When diniobium carbide (space group Pnnm, no. 58) is calculated with DFT-PBEsol, the calculated band-gap energy is 0.00 eV. Experiment gives NbC0.5 (alloy, orthorhombic) a band gap of 0 eV (a metal, no gap).
We ran hybrid DFT (HSE06) on Pb<sub>3</sub>Ge<sub>2</sub>Si (space group Imm2, no. 44) (cell parameters taken from Sn<sub>3</sub>Ge<sub>2</sub>Si) and found that its calculated band-gap energy is 0.00 eV.